| crystal | space group | case | method | result |
|---|---|---|---|---|
| monoclinic BPO4 | Pc | gap: G0W0 | the Bethe-Salpeter equation (on r²SCAN's bands) | S1 exciton binding energy (BSE) 1.237 eV; energy offset ΔE of the lowest optically bright exciton from the lowest singlet state 661 meV; splitting between the lowest singlet and the first non-dark singlet 402 meV; exciton singlet–triplet splitting 323.6 meV |
| orthorhombic SnKCsF4 | Pnma | - | the Bethe-Salpeter equation (on r²SCAN's bands) | S1 exciton binding energy (BSE) 1.024 eV; energy offset ΔE of the lowest optically bright exciton from the lowest singlet state 5 meV; splitting between the lowest singlet and the first non-dark singlet 5 meV; total oscillator strength f_tot of the first bright exciton 2.70 per nm³; oscillator strength of the first bright exciton along its strongest polarization direction 8.1 per nm³; exciton singlet–triplet splitting 414.2 meV |
| rhombohedral AgNO3 | R3c | - | the Bethe-Salpeter equation (on r²SCAN's bands) | S1 exciton binding energy (BSE) 1.520 eV; energy offset ΔE of the lowest optically bright exciton from the lowest singlet state 464 meV; total oscillator strength f_tot of the first bright exciton 0.12 per nm³; oscillator strength of the first bright exciton along its strongest polarization direction 0.2 per nm³; exciton singlet–triplet splitting 331.6 meV |
| rhombohedral BiTlCs2F6 | R-3 | - | the Bethe-Salpeter equation (on r²SCAN's bands) | S1 exciton binding energy (BSE) 0.576 eV; energy offset ΔE of the lowest optically bright exciton from the lowest singlet state 0.000 meV; total oscillator strength f_tot of the first bright exciton 0.96 per nm³; oscillator strength of the first bright exciton along its strongest polarization direction 2.9 per nm³ |